formula; space group; case; theory; remark; result; measured
La2GeSiO7; Cm, #8; -; hybrid DFT (HSE06); -; calculated smallest direct gap 5.993 eV; -
SnNiAuBi; P3m1, #156; -; PET-OMat-S (machine-learned potential); without LO-TO splitting; highest zone-center phonon 207 cm-1; -
SnSi3; Fmm2, #42; applied [100]–[001] shear of +1.8%; DFT-PBEsol; -; "energy relative to the unstrained cell 0.940 meV/atom; shear stress 0.682 GPa"; -
AlBNP; Pmm2, #25; -; DFT-PBEsol; -; formation energy -0.43 eV/atom; -
In4Te2SeS; P3m1, #156; -3% biaxial strain parallel to (0001); PBE+D3(BJ); -; "hole mass (harmonic mean over directions) 0.316 m_e; energy relative to the unstrained cell 12.72 meV/atom; mean in-plane stress, positive in tension -2.257 GPa"; -
Ag2Cu2In3Sn; Pmm2; -; PET-OMat-S (machine-learned potential); -; formation energy 0.01 eV/atom; -
NaK3Te2O8; P-3m1, #164; -; optB88-vdW; -; hole mass (harmonic mean over directions) 2.839 m_e; -
SnSi3C2Ge2; Pm, #6; -0.8% biaxial strain parallel to (010); SevenNet-0 (machine-learned potential); -; "energy relative to the unstrained cell 1.161 meV/atom; mean in-plane stress, positive in tension -1.409 GPa"; -
ZnMgO2; R-3m, #166; -1% biaxial strain parallel to (0001); WC; -; hole mass (harmonic mean over directions) 1.022 m_e; -
Si2GeSn; P3m1, #156; +0.8% [11-20] uniaxial strain; DFT-PBEsol; -; "lattice constant a 4.061 Å; lattice constant c 6.716 Å; density 4.263 g/cm³; mean distance to the nearest neighbour 2.430 Å; shortest distance from Ge to its first shell of neighbours 2.461 Å; longest distance from Ge to its first shell of neighbours 2.647 Å"; -
FeCo3PtNi3; P-4m2; -; MACE-MPA-0 (machine-learned potential); -; "elastic constant C44 134.4 GPa; Poisson's ratio (Hill average) 0.288; longitudinal speed of sound in a polycrystal 5.619 km/s; transverse speed of sound in a polycrystal 3.066 km/s; elastic Debye temperature 447.8 K"; -
AgVS3; R3c; -; DFT (r2SCAN); -; formation energy -0.52 eV/atom; -
Sc4YN5; Immm; -; SevenNet-0 (machine-learned potential); -; "shear modulus (Hill average) 103.7 GPa; Young's modulus (Hill average) 264.4 GPa; Poisson's ratio (Hill average) 0.275; longitudinal speed of sound in a polycrystal 8.512 km/s; transverse speed of sound in a polycrystal 4.742 km/s; elastic Debye temperature 682.9 K"; -
Ba8Pb2AsP; Amm2; -; PBEsol+D3(BJ); -; density of states within about 0.4 eV of the Fermi level 0.650 states/eV per atom; -
Ni5CoFe4; P4/mmm, #123; -; DFT-PBEsol; -; magnetic moment 1.47 μB/atom; -
CdMg2O3; Immm, #71; +1.5% biaxial strain parallel to (001); PET-OMat-S+D3(BJ) (machine-learned potential); -; "energy relative to the unstrained cell 4.401 meV/atom; mean in-plane stress, positive in tension 4.235 GPa"; -
BAlNAs; Pmc21, #26; -; MACE-MPA-0 (machine-learned potential); without LO-TO splitting; highest zone-center phonon 695 cm-1; -
RuMoGe2; P21, #4; -; DFT (LDA); -; density of states within about 0.2 eV of the Fermi level 0.639 states/eV per atom; -
ReWS2Se2; P-6m2, #187; -1.6% biaxial strain parallel to (11-20); PBE+D3(BJ); -; calculated band gap 0.00 eV; -
As2Te3; -; two-dimensional crystal, -1.5% uniaxial strain along the shortest lattice vector; PBEsol+D3(BJ); -; ionization potential 4.66 eV; -
Zr5C3Si2; R-3m, #166; 3 GPa; DFT-PBE; doubtful: the average over energy may be far from the value at the Fermi level itself, and can even change the other way; density of states within about 0.2 eV of the Fermi level 0.279 states/eV per atom; -
BiSbI6; -; two-dimensional crystal; HSE06@PBE; -; ionization potential 6.55 eV; -
FeCoCu; P3m1; on the lattice of FeCoPt; DFT-PBE; -; magnetic moment 1.41 μB/atom; -
NiFe2; P-3m1, #164; +0.75% biaxial strain parallel to (10-10); DFT-PBEsol; -; "lattice constant c 2.435 Å; density 8.536 g/cm³; mean distance to the nearest neighbour 2.410 Å; shortest distance from Ni to its first shell of neighbours 2.433 Å; longest distance from Ni to its first shell of neighbours 2.445 Å; strain normal to the (10-10) plane -0.624 %"; -
Ru3W2; R-3m, #166; -; revTPSS; doubtful: it includes the strain energy of another functional's geometry; formation energy 0.19 eV/atom; -
HfSiO4; Fmmm, #69; +1.2% biaxial strain parallel to (100); DFT-PBEsol; -; "lattice constant a 5.494 Å; lattice constant b 13.69 Å; lattice constant c 15.14 Å; density 3.156 g/cm³; mean distance to the nearest neighbour 1.726 Å; shortest distance from Hf to its first shell of neighbours 1.910 Å"; unstrained HfSiO4 (hafnon, zircon type, I41/amd): density 7 g/cm³
zinc-blende SnSb; -; -; DFT-PBEsol; -; formation energy 0.25 eV/atom; -
TaPb2BiO6; Amm2, #38; -; DFT-PBE; -; formation energy -1.68 eV/atom; -
ZnMg3S2Se2; I4/mmm, #139; +2.25% [100] uniaxial strain; HSE06@PBE; -; calculated band gap 1.06 eV; -
SnSiO4; P21, #4; (010) in-plane biaxial strain of -1.5%, no out-of-plane cell relaxation; DFT-PBEsol; -; "energy relative to the unstrained cell 1.658 meV/atom; mean in-plane stress, positive in tension -0.817 GPa"; -
YH2Cl; P6/mmm, #191; -; DFT (r2SCAN); doubtful; hole mass (harmonic mean over directions) 0.126 m_e; -
CrCuTe2; P-3m1, #164; -; PET-OMat-S (machine-learned potential); -; volume 21.6 Å³/atom; -